DFT results

Calculations on Ir65Ta35 in amorphous form (quenched from the melt, no thermal motion) with LDA + Kubo-Greenwood on PBEsol geometries (remark: the same calculation in r2SCAN missed its lab check on glasses; a learned potential made the glass) yield a residual resistivity of 182 μΩ cm.